First-principles data

crystal & symmetry & case & theory & remark & result & experiment \\
\hline
WRe$_3$S$_4$Te$_4$ & R3m, #160 & - & DFT-r2SCAN & - & heat of formation -0.5 eV atom⁻¹ & - \\
ZrTiSi2 & P21/m & +0.8% biaxial strain in the (001) plane & MACE-MPA-0 (machine-learned potential) & - & ΔE vs. the undeformed cell 1.706 meV per atom; average in-plane stress (σ$_{xx}$ + σ$_{yy}$)/2 (tensile > 0) 2.080 GPa & - \\
silver tungsten oxide (Ag$_2$W$_3$O$_9$) & P-3m1, #164 & - & PET-OMAD-S (machine-learned potential) & - & lowest zone-centre optic mode frequency (negative when imaginary) 64.58 cm⁻¹ & - \\
RuIr & P-6m2 & - & DFT-PBE & - & volume 14 Å^3/atom & - \\
beta-yttrium disilicate & C2/m, #12 & - & mBJ & - & calculated lowest direct bandgap 7.040 eV & - \\
tetragonal CsAuI$_3$ & I4/mmm, #139 & +2.4% (100) biaxial strain, out-of-plane dimension fixed & DFT-PBE & - & ΔE vs. the undeformed cell 2.516 meV per atom; average in-plane stress (σ$_{xx}$ + σ$_{yy}$)/2 (tensile > 0) 0.360 GPa & - \\
tungsten molybdenum oxide (W$_3$MoO$_{12}$) & I4mm, #107 & - & PET-MAD-S 1.6 (machine-learned potential) & - & volume 14 Å^3/atom & - \\
BaCaZr2O6 & P4/mmm & - & rigid-ion Morse (force field) & - & lowest zone-centre optic mode frequency (negative when imaginary) -84.53 cm⁻¹ & - \\
Co3InN & Pm-3m & -1% uniaxial strain along [111] & RPBE & - & volume 12 Å^3/atom & - \\
intermetallic HgPbBi$_2$ & P3m1, #156 & - & PET-MAD-S 1.6 (machine-learned potential) & - & volume 40 Å^3/atom & - \\
14H-silicon carbide & P3m1, #156 & - & DFT-PBE & - & calculated E$_{gap}$ 1.8 eV & SiC (2H, P63mc): band gap 3.33 eV (indirect, exciton gap) \\
LaTe$_2$ (lanthanum ditelluride) & P4/nmm, #129 & - & DFT (LDA) & doubtful: it includes the strain energy of another functional's geometry & heat of formation -1.4 eV atom⁻¹ & - \\
Pd2GeSi & P21/m & +2.25% biaxial strain in the (010) plane, other dimensions held & DFT-r2SCAN & - & calculated E$_{gap}$ 0.0 eV & - \\
Cd$_2$PCl & P3m1, #156 & - & PBE+D4 & - & volume 28 Å^3/atom & - \\
InAlO3 & R3 & -1.5% biaxial strain in the (0001) plane & DFT-PBEsol & - & lattice parameter a 5.016 Å; c 15.13 Å; crystallographic density D$_x$ 5.736 g cm⁻³; mean nearest-neighbor separation 1.935 Å; distance from aluminum to the closest atom in its first coordination shell 1.866 Å; longest Al bond length in the first coordination shell 1.988 Å & - \\
BiSbTe$_3$ & - & two-dimensional (2D) nanosheet & DFT-PBE & - & lattice parameter a 4.367 Å; mean nearest-neighbor separation 3.081 Å; distance between the outermost atomic planes 7.497 Å & - \\